- zinc-blende GaAs in F-43m, Se on As's site, charge +1, atom: As with 4 Ga at 2.43 to 2.47 Å, 4.0 Å from the defect: HSE06 ΔSCF on r2SCAN geometries (remark: such values missed their lab check; one k-point can split like atoms by about 0.3 eV) ΔBE(As 3d) vs. defect-free bulk 0.28 eV
- rutile germania in P4₂/mnm, tetragonal, Al_Ge-As_Ge pair, charge 0, atom: As with 6 O at 1.80 to 1.87 Å, part of the defect: HSE06 ΔSCF on r2SCAN geometries (remark: such values missed their lab check) As 3d binding energy minus that of arsenic substituting for germanium in charge state +1 -0.43 eV